Computed values

* La₃RuBi (space group R3m, #160): PET-OMat-S (machine-learned potential) highest Γ-point phonon frequency of the simulation cell 200.0 1/cm
* Cd2La2CuAgP4 (space group Cm): DFT (PBEsol) lowest optical phonon frequency at Γ (imaginary shown as negative) 64.88 1/cm
* SrMg4Ge3 (space group P4/mmm): r2SCAN meta-GGA density of states within about 0.2 eV of the Fermi energy 0.114 states/eV per atom, G_VRH 42.83 GPa, E_Hill 101.6 GPa, second-order elastic constant C11 117.3 GPa, second-order elastic constant C12 16.79 GPa, second-order elastic constant C13 26.88 GPa
* Pd₂P₄S₁₁O (space group P2, #3): r2SCANh (remark: doubtful: the cell and its end members may not have kept one structure) formation energy referenced to the Pmna phases of PdP₂O₆ and PdP₂S₆ 16.24 meV per atom